## Y4TiSi2O9F6 in Cmcm, at a temperature of 300 K
r2SCAN results
lattice thermal conductivity: 4.4 W/(m K)
isotopically pure lattice thermal conductivity: 4.4 W/(m K)
lattice thermal conductivity in 100 nm grains: 3.2 W/(m K)
lattice thermal diffusivity: 1.8 mm²/s
isochoric heat capacity: 2.46 MJ/(m³ K)
heat capacity weighted anharmonic linewidth percent of frequency: 1.9

## CaV4O9 in P4/n, at a temperature of 600 K
r2SCAN+U results
lattice thermal conductivity (a): 5.3 W/(m K)
lattice thermal conductivity (b): 5.3 W/(m K)
lattice thermal conductivity (c): 2.3 W/(m K)